Simulation summary

Crystal  Functional  Remark  Thermochemical threshold energy at 0 K [eV]
gas-phase ion-pair formation e⁻ + InMeI → InI⁺ + CH3⁻ + e⁻  PBE0-D3(BJ)//ωB97X-D3(BJ)  not checked against measurements  9.47